compound & symmetry & system & theory & remark & result \\
\hline
α-CaGe2 & - & r2SCAN structure & PBEsol + Boltzmann transport with a constant mean free path & the same calculation in r2SCAN missed its lab check; the mean Hall coefficient's sign depends on the scattering that is assumed & ordinary Hall coefficient R_0 at 295 K in a weak field parallel to a (negative for electron-like carriers) -42.3 ×10⁻¹⁰ m³/C; ordinary weak-field Hall coefficient at 295 K with the field along the c axis (negative for electron-like carriers) -34.1 ×10⁻¹⁰ m³/C; direction-averaged initial slope dρ_H/dB of the ordinary Hall resistivity at 295 K (negative if electron-like) -39.5 ×10⁻¹⁰ m³/C \\
dissociation of adsorbed CH2OH into adsorbed HCHO and H on Ru(0001) & - & - & RPBE//rev-vdW-DF2 & - & barrier height from the adsorbed reactant to the transition state 0.76 eV \\
anatase TiO2:Ga,V (1 Ga and 1 V at Ti sites, 8-formula-unit cell) & - & lowest arrangement found, stress-free, space group P-42m & GGA-PBEsol & not checked against measurements & lowest non-acoustic phonon frequency at the gamma point (24-atom cell, LO-TO splitting omitted) 60 cm⁻¹; highest long-wavelength optical phonon frequency (24-atom cell, no longitudinal-transverse splitting) 819 cm⁻¹ \\
gas-phase reaction SiH3Me → SiHMe + H2 & - & - & r²SCAN-D4//PBE0-D3(BJ) & - & ΔrH(298 K) 250.7 kJ/mol \\
(100) face of β-ZrF4 & - & reaction Zr* + 4 F* + 4 Sn(acac)2(g) → Zr vacancy + Zr(acac)4(g) + 4 SnF(acac)(g) at a top Zr atom (originally bonded to 6 F), 1.54 nm² cell & rev-vdW-DF2//r²SCAN+rVV10 & r2SCAN+rVV10 missed its lab check on which materials etch & energy change of the overall reaction per etched atom 1.96 eV \\
amorphous oxide of Ga and Zn in the atomic ratio 1:2 & - & O atom (bonded to 2 Ga and 1 Zn; 3.35 Å from the defect) at interstitial H (charge -1; as H on metal; nearest metals Zn at 1.7 Å, Zn at 1.7 Å, Zn at 2.6 Å, Ga at 2.6 Å and Zn at 3.4 Å) & r²SCAN & such values missed their lab check; a learned potential made the glass; usually not the lowest form at this charge & electric quadrupole coupling constant C_Q of the O-17 nucleus 5.71 MHz; quadrupolar asymmetry parameter η_Q 0.56 \\
wurtzite AlN with 25% Be and 25% Sn on the cation sublattice & - & stress-free, one quasi-random Al24Be12Sn12N48 cell, single domain & r²SCAN+rVV10 & not checked against measurements & elastic constant C11 324 GPa; elastic constant C12 113 GPa; elastic constant C13 105 GPa; elastic constant C33 320 GPa; elastic constant C44 98 GPa \\
reaction Ir(MeCp)(chd)* + O* → Ir(MeCp)* + cyclo[CH(O)CHCH2CH2CHCH]* on Ir(111) & - & chd: 1,3-cyclohexadiene & harmonic transition-state theory on r²SCAN+rVV10//rev-vdW-DF2 & the same calculation in rev-vdW-DF2 missed its lab check on barriers; the path may rise further; only an estimate, as no saddle converged & log10 of the site-normalized forward rate constant in s⁻¹ at unit coverages, 200 °C 1.9; log10 of the site-normalized forward rate constant in s⁻¹ at unit coverages, 300 °C 4.0; log10 of the site-normalized forward rate constant in s⁻¹ at unit coverages, 400 °C 5.4; log₁₀(k_−1/s⁻¹), reverse step, per site with θ = 1 for each reacting adsorbate, T = 300 °C -20.3 \\
reaction CpH* → (Cp)* + H* on Rh(111) precovered with 7.9 CO per nm² & - & 1.01 nm² cell & harmonic transition-state theory on RPBE//rev-vdW-DF2 & any barrier to entering the layer is left out & log10 of the reactive sticking probability at 300 °C, assuming no blocking by the layer -11.9 \\
borophosphosilicate glass (BPSG) with 3 B and 2 P atoms per 14 Si atoms (Si28B6P4O75 cell) & - & reaction B-O + NH3 → B-NH2 + H-O of one molecule with one B-O bond, at one 1.35 Å bond picked as typical, with the attacked B bonded to 3 O, and the leaving O to 1 B and 1 Si at an angle of 149° to the bond & r²SCAN+rVV10 & this method missed its lab check on reaction energies; the glass is a bond-switching model & ΔG_r (T = 25 °C, p_i = 1 bar for every gas) 0.66 eV; ΔG_r (T = 400 °C, p_i = 1 bar for every gas) 1.25 eV; ΔG_r (T = 900 °C, p_i = 1 bar for every gas) 1.98 eV \\
TiO2/HfO2 superlattice (anatase structure, (001) orientation) & - & 3 and 1 cation planes in turn, stress-free, space group C2, the ideal anatase cell's axes a ≤ b & GGA-PBEsol & the same calculation in PBEsol on the r2SCAN+rVV10 structure missed its lab check & optical dielectric constant along the a axis 6.05; relative permittivity at optical frequencies for E ∥ b 6.05; optical-frequency dielectric constant for E ∥ c 5.49 \\
bare, unpassivated NiSi(010) (space group No. 62, Pnma setting, b shortest) & - & surface Si atom (bonded to 4 Ni and Si, and to Br of the adsorbate; 0.1 Å above the adsorbate-free surface's top heavy atom) beside reacted HBr (split into Br (on Si) and H (on Si)), coverage 0.89 per nm² & r²SCAN ΔSCF on r²SCAN+rVV10 geometries & its lab check passed, but had no case like this; the thin slab distorts; the surface is metastable, as it has a lower form; other products may be lower & E_B(Si 2p3/2) (E_F = 0, calibrated to one experimental line) 99.76 eV; XPS chemical shift of Si 2p3/2 from the substrate component 0.19 eV; Si 2p3/2 XPS shift due to initial-state effects, measured from the substrate's own peak 0.14 eV; final-state contribution to the Si 2p3/2 core-level shift relative to the substrate peak 0.05 eV \\
a-InGaZnO4 model prepared by cooling at 270 K/ps & - & O atom (bonded to 3 In and 1 Zn; 3.13 Å from the defect) at an O vacancy (charge 0; the missing O was bonded to 2 In and 1 Ga; nearest metals Ga at 1.1 Å, In at 2.0 Å, In at 3.0 Å, Zn at 3.2 Å and In at 3.6 Å) & HSE06 on r²SCAN geometries & such values missed their lab check; a learned potential made the glass; includes a lasting rearrangement of the glass & electric quadrupole coupling constant C_Q of the O-17 nucleus -2.84 MHz \\
reaction Ru(tmm)(CO)2* → Ru(CO)2* + tmm* on Ru/Si-terminated CsCl-type RuSi(110) & - & tmm: trimethylenemethane & harmonic transition-state theory on rev-vdW-DF2 & this method missed its lab check on barriers; close to its periodic image, so may depend on the cell's size & log10 of the forward rate constant in s⁻¹ at 200 °C -0.3; log10 of the forward rate constant in s⁻¹ at 300 °C 2.1; log10 of the forward rate constant in s⁻¹ at 400 °C 3.8; log₁₀(k_−1/s⁻¹), reverse step, per site with θ = 1 for each reacting adsorbate, T = 300 °C 3.2 \\
reaction of Zn(C2H5)2 with SiH4 to form Zn(C2H5)(SiH3) and C2H6 in the gas phase & - & - & r²SCAN-D4//ωB97X-D3(BJ) & not checked against measurements & ΔH‡ (298 K, singlet path, vs. separated reactants) 139.7 kJ/mol \\
amorphous form of Ga2O3 & - & Ga atom (bonded to 5 O; 3.92 Å from the defect) at an O vacancy (charge +2; the missing O was bonded to 3 Ga; nearest metals Ga at 2.1 Å, Ga at 2.4 Å, Ga at 3.0 Å, Ga at 3.2 Å and Ga at 3.5 Å) & r²SCAN & not checked against measurements; a learned potential made the glass; the structure isn't a minimum in HSE06; includes a lasting rearrangement of the glass; without the cell's charged background, about 0.2 eV higher per unit of positive charge; with the core hole its sign may differ & Ga 1s XPS binding energy shift (initial-state approximation) referenced to the mean of all Ga sites in the defect-free film 0.01 eV; Ga 1s binding energy shift without final-state effects, relative to the same atom in the absence of the defect -0.06 eV \\
amorphous oxide of In and Zn in the atomic ratio 1:5 & - & O atom (bonded to 1 In and 3 Zn; 2.25 Å from the defect) at interstitial H (charge +1; as a hydroxyl; nearest metals Zn at 2.4 Å, Zn at 2.4 Å, Zn at 2.6 Å, Zn at 2.7 Å and Zn at 2.7 Å) & r²SCAN & not checked against measurements; a learned potential made the glass; without the cell's charged background, about 0.2 eV higher per unit of positive charge; with the core hole its sign may differ & O 1s XPS binding energy shift (initial-state approximation) referenced to the mean of all O sites in the defect-free film 0.12 eV; O 1s binding energy shift without final-state effects, relative to the same atom in the absence of the defect 0.23 eV \\
amorphous SiO2 with a surface OH concentration of 4.1 per nm² & - & reaction O-H* + SiMe3(OMe) → O-SiMe2(OMe)* + CH4 (first ligand exchange), 1.45 nm² cell & r²SCAN+rVV10 & one patch of a glass that a learned potential made; the reference surface relaxed to a lower form & net Bader charge of the reacting O atom at the saddle point -1.53 e; net Bader charge of the reacting H atom at the saddle point 0.32 e; net Bader charge of the reacting Si atom at the saddle point 3.02 e; net Bader charge of the reacting C atom at the saddle point -0.64 e \\
amorphous In-Ga oxide (In:Ga = 1:2) & - & In atom (neighbours O at 2.06, 2.06, 2.08 and 2.10 Å; nearest metal Ga at 3.09 Å; 3.54 Å from the defect) at an O vacancy (charge +2; the missing O was bonded to 4 In; nearest metals In at 2.0 Å, In at 2.2 Å, In at 2.5 Å, Ga at 3.2 Å and In at 3.5 Å) & LAK ΔSCF on r²SCAN geometries & not checked against measurements; a learned potential made the glass; includes a lasting rearrangement of the glass; without the cell's charged background, about 0.2 eV higher per unit of positive charge & ΔE_B(In 3d) with respect to the pristine-film In average 0.47 eV \\
non-crystalline SiO2 on the (010) plane of beta-phase Ga2O3 & - & Ga atom (bonded to 4 O at 1.83 to 1.88 Å; 5.3 Å into the β-Ga2O3 from the interface) in a stack & r²SCAN ΔSCF on HSE06 geometries & atoms' shifts narrowly missed their lab check; one small model of the interface & Ga 2p BE shift vs. the mean BE inside β-Ga2O3 0.15 eV \\
unsupported 6-cation-layer (010) slab cleaved from ferroelectric o-Hf0.5Zr0.5O2 (Pca21) & - & polar axis c, Hf and Zr in alternate planes, with 2 × (O replaced by 2 F) on each face per 27 Å² cell & one-shot HSE06 on r²SCAN+rVV10 orbitals and geometries & not checked against measurements & parent-crystal ΔE vs. bulk monoclinic (P21/c) 66.1 meV per cation \\
wurtzite AlN with Sc on 33.3% of the cation sites, with the dopants filling adjacent basal planes in turn & - & stress-free, Al32Sc16N48 cell & GGA-PBEsol & - & a-axis lattice constant 3.236 Å; unit-cell parameter c 5.127 Å \\
a-InGaZnO (In:Ga:Zn = 10:1:1) & - & defect-free & LAK ΔSCF on r²SCAN geometries & such values missed their lab check; a learned potential made the glass & change in the mean binding-energy difference O 1s less In 3d (relative to crystalline In2O3, highest of 4 quenched samples) -0.02 eV; 1σ spread of the change in the mean binding energy difference (O 1s − In 3d) across 4 quenched samples 0.06 eV; change in the mean binding-energy difference O 1s less Zn 2p (relative to crystalline ZnO, mean over 4 quenched samples) -0.51 eV; change in the mean binding-energy difference O 1s less Zn 2p (relative to crystalline ZnO, lowest of 4 quenched samples) -0.64 eV; change in the mean binding-energy difference O 1s less Zn 2p (relative to crystalline ZnO, highest of 4 quenched samples) -0.31 eV; 1σ spread of the change in the mean binding energy difference (O 1s − Zn 2p) across 4 quenched samples 0.14 eV \\
aqueous cleavage of the Si-N bond of Si(OH)3-NH2 (a cluster model of silicon nitride) by acetic acid & - & 3 further explicit waters, etchant at 1 mol/L, associative path & r²SCAN-D4/SMD//B3LYP-D4 & this method missed its lab check; the change with temperature is unreliable; ωB97M-V's Si-N barriers are far below those from measured etch rates & lg(k/s⁻¹) per bond from Eyring theory at 80 °C and c(etchant) = 1 mol/L 8.7 \\
freestanding HfO2 membrane with (100) faces and 6 cation layers, derived from the monoclinic P21/c polymorph & - & with 4 H2O taken up on each face per 27 Å² cell & r²SCAN+rVV10 & not checked against measurements & bulk-referenced out-of-plane strain between cation planes 1 and 2 (labeled from the surface, two-face average) 0.2 %; bulk-referenced out-of-plane strain between cation planes 2 and 3 (labeled from the surface, two-face average) 0.0 %; bulk-referenced out-of-plane strain between cation planes 3 and 4 (labeled from the surface, two-face average) 0.1 % \\
Al(EtCp)(CH3)2 adsorbed on Al-terminated RuAl(100) & - & - & detailed balance with unit sticking on r²SCAN+rVV10//rev-vdW-DF2 & the same calculation in rev-vdW-DF2 missed its lab check on binding energies & log10(k_d/s⁻¹) for desorption at 200 °C 1.3; log10(k_d/s⁻¹) for desorption at 300 °C 4.5; log10(k_d/s⁻¹) for desorption at 400 °C 6.8 \\
Si(OH)3⁺ + OH + 2e⁻ channel in electron ionization of gas-phase Si(OH)4 & - & - & r²SCAN-D4//ωB97X-D3(BJ) & not checked against measurements & thermochemical threshold E_th(0 K) 12.46 eV \\
polar orthorhombic ZrO2 (space group 29) with cation-site Fe at 12.5% and compensating O vacancies on 3.12% of the O sublattice & - & stress-free, one quasi-random Zr28Fe4O62 cell, single domain, axis 1 the long one and 3 along the polarization as counted from fluorite & r²SCAN & not checked against measurements; the polar phase is strongly distorted & elastic constant C44 66 GPa; elastic constant C55 51 GPa; elastic constant C66 77 GPa \\
a Si dangling bond (backed by two Si and one O) near the interface of SiO2 on Si(001) (model 3) & - & 0.7 Å into the Si from interface 2, total charge 0, reaction: Si• + H2O → Si-OH + H & r²SCAN + transition-state theory with a kT/h prefactor & one path at one site in one model; the released atom ends up bonded, not free; an end point may not be fully relaxed; not checked against measurements & zero-point-corrected log10 of the reverse reaction rate in s⁻¹ at 125 °C -1.7; zero-point-corrected log10 of the reverse reaction rate in s⁻¹ at 400 °C 4.5 \\
lanthanum–aluminum co-doped tetragonal ZrO2 (P42/nmc), on 6.25% and 6.25% of cation sites respectively, with 3.12% of O sites vacant as compensation & - & stress-free, one quasi-random Zr28La2Al2O62 cell & r²SCAN+rVV10 & not checked against measurements; the tetragonal cell is distorted, and is tetragonal only on average & shortest edge length of the pseudo-cubic unit cell 5.114 Å; middle pseudocubic lattice parameter 5.121 Å; longest cell edge in the pseudocubic setting 5.177 Å \\
hexagonal NbAu2 & P6/mmm, #191 & r2SCAN structure & LAK + Boltzmann transport with a constant mean free path & the same calculation in r2SCAN missed its lab check; the lattice has imaginary phonons at 295 K in one or more functionals; so anisotropic that a polycrystal's value can lie far from the mean & apparent carrier density 1/(e·abs(⟨R_H⟩)) at 295 K 1.38 ×10²² cm⁻³; Hall mobility at 295 K normalized to a 1 nm mean free path 2.59 cm²/(V s) \\
the gas-phase dissociative electron attachment e⁻ + Si(NH2)2 → Si(NH2) + NH2⁻ & - & - & r²SCAN-D4//ωB97X-D3(BJ) & not checked against measurements & thermochemical threshold E_th(0 K) 3.52 eV \\